Calculated properties

## Ca2Cd15Al2Si6O32 in P-1
r2SCAN meta-GGA results
shear elastic modulus: 29 GPa
modulus of elasticity in tension: 78 GPa

## ScTi5N4 in P-1, (1-11) slab
r2SCAN meta-GGA results
γ_surf: 2.4 J/m²

## Mg7Sn8GeF48 in R-3
r2SCAN meta-GGA results
calculated density: 4.00 g cm⁻³
energy above the lowest-energy combination of other phases: 21 meV atom⁻¹
cohesive energy of the solid: 4.39 eV atom⁻¹

## KHf2Ti2N5 in C2/m
GGA-PBEsol results
shear elastic modulus: 118 GPa
modulus of elasticity in tension: 292 GPa